Computed values

| formula | case | method | remark | quadrupole coupling C_Q of ²H [MHz] | field-gradient asymmetry η |
|---|---|---|---|---|---|
| amorphous InGaZnO4 with a low mass density of 5.53 g cm⁻³ | H atom (of a hydroxyl; nearest O at 0.990 and 1.66 Å; its O has Zn at 2.01 Å (which has 4 O), Ga at 2.09 Å (5 O), In at 2.25 Å (6 O)) at interstitial H (charge -1; as a hydroxyl; nearest metals Zn at 2.4 Å, Ga at 2.4 Å, Ga at 2.5 Å, Ga at 2.6 Å and In at 2.7 Å) | HSE06 on r2SCAN geometries | such values missed their lab check, which had only other elements; a learned potential made the glass; metals trap two of the electrons, and in HSE06 such forms are almost never as stable as charge +1; includes a lasting rearrangement of the glass | 0.209 | 0.05 |